At the DFT (r2SCAN) level, an Y–vacancy defect pair (Y_Hf–v_O) in baddeleyite-type hafnium oxide (at the O site with 3 Hf neighbors (average distance 2.08 Å), spin moment 0 μB in the +1 charge state and 1 μB in the 0 charge state, with the 0 charge state in a metastable structure) (remark: the host also self-traps holes; such energies were too low in their lab check) shows a vertical emission energy if radiative (hole capture at charge 0) of 1.89 eV and a vertical photoionization energy (hole release from charge +1) of 4.34 eV.
According to DFT (r2SCAN), a Sb-on-Zr substitution in monoclinic zirconia (spin magnetic moments of 0 and 1 μB in charge states +1 and 0, respectively) (remark: one charge is never the lowest (negative U); such energies were too low in their lab check) has a vertical emission energy if radiative (electron capture at charge +1) of 0.19 eV and a vertical photoionization energy (electron release from charge 0) of 2.66 eV.